DFT results

Crystal; Symmetry; System; Functional; Remark; Result
Ga5Al3N6P2; Cm; Ge_{P} center (next to 3 Al and 1 Ga), on 1 of 4 sublattice sites; PET-OMat-S (machine-learned potential); -; substitutional energy 2.35 eV
(100) Ag2GeS2Te surface; Imm2; film 6.2 angstroms in thickness; SG4; -; VBM depth below vacuum 5.14 eV
Mg2OS; Pmmn; S_{i}^0 center, 32-site supercell, all Δμ = 0 relative to the elemental phases; GGA-PBEsol; -; formation energy E_f 2.35 eV
Mg7CuO8; P4/mmm; V_{Mg}^0 center (site 3 of 4), 32-atom simulation cell; HSE; doubtful: a missing or small moment may come from starting with too little spin, or none; near-Fermi-level density of states (DOS, window half-width ≈ 0.4 eV) 0.006 states/eV per atom
(100) CoPdNi surface; C2/m; film 21.3 angstroms in thickness; r²SCAN; -; "mean nearest-neighbour distance 2.452 Å; slab thickness between the outermost nuclei 19.55 Å; min. internuclear distance 2.288 Å"
Hf4Ti2Al3C3; C2/c; V_{C}^0 center (site 1 of 2), 24-atom simulation cell; GGA-PBEsol; -; near-Fermi-level density of states (DOS, window half-width ≈ 0.4 eV) 0.469 states/eV per atom
K2TiBr4I2; C2/m; -; PET-OMat-S (machine-learned potential); -; heat of formation -1.47 eV atom⁻¹
Hf4Mn2FeCo5; C2/m; -; GGA-PBEsol; -; average volume per atom 13.3 Å³/atom
(11-20) KHS surface; R3m; film 4.9 angstroms in thickness; mBEEF; -; electron affinity (EA) 1.69 eV
SnGe2; I4_1/amd; -; PBEsol+D3; doubtful: it includes the strain energy of another functional's geometry; heat of formation 0.04 eV atom⁻¹
(100) In3PAs2 surface; Imm2; film 6.4 angstroms in thickness; PET-MAD-S 1.6 (machine-learned potential); -; E_surf 0.67 J m⁻²
tetradymite-type Bi2Se2Te; -; Ge_{Te} center, on 1 of 7 sublattice sites; PET-OMAD-S (machine-learned potential); doubtful: it includes the strain energy of another functional's geometry; substitutional energy 1.81 eV
FeTa2S6; C2/m; -; rVV10; without LO-TO splitting; ω_max(Γ) 384 cm-1
Ta4WC5; C2/m; (100) surface, 13.5 Å film; vdW-DF-cx; doubtful: it includes the strain energy of another functional's geometry; E_surf 3.72 J m⁻²
Zn2SiO5; Cm; Cu_{Zn} center, on 1 of 8 sublattice sites; DD-RSH-CAM; -; "theoretical largest energy gap near the Fermi level 7.019 eV; theoretical gap between the highest occupied and lowest unoccupied levels 7.019 eV; total spin moment ms of the cell 1 Bohr magnetons; largest local spin magnetic moment μ_spin 0.918 Bohr magnetons"
Zr2Nb3Fe; R-3m; -; PET-OMat-S (machine-learned potential); -; bulk modulus K 146 GPa